DFT results

cubic In2O3, substitutional beryllium on the indium site, C2-symmetric In site, charge +3, Be relaxed off the site | PBEsol | distance from Be to O (the nearest O among the neighbors of Be and of its starting site): 1.61 Å | stretching force constant between Be and O (the nearest O among the neighbors of Be and of its starting site): 7.7 eV/Å² | distance from Be to O (the 2nd nearest O among the neighbors of Be and of its starting site): 1.64 Å | stretching force constant between Be and O (the 2nd nearest O among the neighbors of Be and of its starting site): 6.1 eV/Å² | distance from Be to O (the 3rd nearest O among the neighbors of Be and of its starting site): 1.64 Å | stretching force constant between Be and O (the 3rd nearest O among the neighbors of Be and of its starting site): 5.4 eV/Å²